Calculations on Al2Ga2Sb3P (space group #35) with optB88-vdW yield a volume of 28 Å³ per atom.
Calculations on Ti2WPd3Ge3 (space group #38) with DFT (r2SCAN) yield a volume of 15 Å³ per atom.